Calculated properties

## monoclinic Na2ZnGe2S6 in Cc
r2SCAN meta-GGA results
lattice constant a: 7.317 Å
unit cell dimension b: 12.401 Å
c lattice constant: 11.557 Å

## ThO2 in Fm-3m
DFT (PBE) results
lattice constant a: 5.616 Å
observed: a = 5.584 Å (C1 (fluorite))